Y7MoSi8O28 (P1) by DFT-HSE06 -> calculated band gap 4.20 eV
Er6MnAl5O18 (P21) by r2SCAN0 (remark: 4f levels left out) -> calculated band gap 4.40 eV